First-principles data

## 4H-SiC [P63mc], As on Si's site next to Mg on Si's site, 4H polytype, charge -1, C1 symmetry, local vibrational mode: the 3rd highest of 5, mostly of atoms other than the defect's Mg, in a phonon gap
r2SCAN results
remark: its lab check passed, but had no case like this; the structure may be metastable in r2SCAN
²⁴Mg → ²⁶Mg isotope shift of the harmonic frequency (defect Mg atom substituted): -1.3 1/cm
change in harmonic vibrational frequency when carbon-13 replaces one carbon-12 atom 2.09 Å from the defect's magnesium: -17.1 1/cm

## wurtzite GaN, Si_Ga-Ca_Ga complex, charge 0, C1 symmetry, local vibrational mode: the 3rd highest of 9, mainly a stretch of N-Si
r2SCAN results
remark: may lie within the host's longitudinal optical band
isotopic shift Δν in the harmonic approximation (³⁰Si relative to ²⁸Si at the Si atom of the defect): -3.3 1/cm
harmonic ¹⁴N → ¹⁵N isotope shift for an N atom 1.79 Å from the defect Si atom: -11.1 1/cm

## zinc-blende ZnSe [No. 216], H_i-Cl_Se complex, charge 0, C2v symmetry, local vibrational mode: the 2nd highest of 4, a bend or wag of H across its bonds to Zn and Zn
r2SCAN results
H→D isotope shift of the defect's harmonic vibrational frequency: -224.8 1/cm
harmonic isotopic frequency ratio ω_H/ω_D (D substituted for the H atom of the defect): 1.393
harmonic ν̃(³⁷Cl) − ν̃(³⁵Cl) with the defect's Cl substituted: -0.5 1/cm

## wurtzite ZnO [No. 186], S_O-Na_Zn complex, charge +3, C1 but nearly Cs symmetry, local vibrational mode: the 3rd highest of 6 found about its light atoms, mostly of atoms other than the defect's S, in a phonon gap
r2SCAN results
remark: its lab check passed, but had no case like this; further local modes may be missing
isotopic shift of the harmonic frequency on replacing the defect's ³²S with ³⁴S: -0.6 1/cm

## wurtzite AlN, H_i-Mg_Al complex, charge 0, Cs symmetry, local vibrational mode: the highest of 3, mainly a stretch of N-H
r2SCAN results
H→D isotope shift of the defect's harmonic vibrational frequency: -876.3 1/cm
harmonic isotopic frequency ratio ω_H/ω_D (D substituted for the H atom of the defect): 1.370
harmonic ¹⁴N → ¹⁵N isotope shift for an N atom 1.03 Å from the defect H atom: -6.8 1/cm

## HfO2 [No. 29], Mg_Hf-C_O complex, charge +1, at a 3-fold site of O, C1 symmetry, local vibrational mode: the highest of 2
r2SCAN results
remark: its lab check passed, but had no case like this
harmonic vibrational frequency shift on substituting ¹³C for the defect's ¹²C: -29.1 1/cm
Δω_harm (¹⁶O → ¹⁸O at an O site 1.40 Å from the defect C): -12.8 1/cm

## zinc-blende InP, O_P-Be_In complex, charge 0, C3v symmetry, local vibrational mode: the 6th highest of 8, in a phonon gap
r2SCAN results
remark: its lab check passed, but had no case like this
ν_harm(¹⁸O) − ν_harm(¹⁶O) for isotopic substitution of the defect O: -0.5 1/cm

## α-Al2O3 [No. 167], O_i-Hf_Al complex, charge -1, C1 symmetry, local vibrational mode: the 2nd highest of 3, mostly of atoms other than the defect's O
r2SCAN results
remark: its lab check passed, but had no case like this
ν_harm(¹⁸O) − ν_harm(¹⁶O) for isotopic substitution of the defect O: -2.0 1/cm

## diamond-cubic Ge [No. 227], N_Ge-Al_Ge complex, at the measured lattice, charge 0, C3v symmetry, local vibrational mode: the highest of 4, shared by the defect's N and Al
r2SCAN results
Δω_harm (¹⁴N → ¹⁵N at the defect N): -13.6 1/cm

## zinc-blende GaP, V_Ga-N_P complex, charge -3, C3v symmetry, local vibrational mode: the 2nd highest of 2, in a phonon gap
r2SCAN results
remark: its lab check passed, but had no case like this
Δω_harm (¹⁴N → ¹⁵N at the defect N): -2.5 1/cm

## zinc-blende GaAs [No. 216], Mg_Ga-B_Ga complex, charge -1, Cs symmetry, local vibrational mode: the 3rd highest of 6
r2SCAN results
Δω_harm (¹¹B→¹⁰B at defect B): 21.4 1/cm

## CuAu-type InGaAs2, H_i-Be_Ga complex, In and Ga in alternate (001) planes (the real alloy is mostly random), charge 0, Cs symmetry, local vibrational mode: the 4th highest of 6, a bend or wag of H across its bonds to As and Be
r2SCAN results
remark: the cell may be too small
H→D isotope shift of the defect's harmonic vibrational frequency: -133.9 1/cm
harmonic isotopic frequency ratio ω_H/ω_D (D substituted for the H atom of the defect): 1.371